PBEsol+DMFT gives LaRhNiSnSb (space group P4/nmm, #129) (-3% isotropic strain within the (100) plane) a largest paramagnetic-state d-shell local moment at long times of 0.155 Bohr magnetons, a maximum instantaneous local moment of a d shell of 1.171 Bohr magnetons and an effective mass enhancement of 1.159.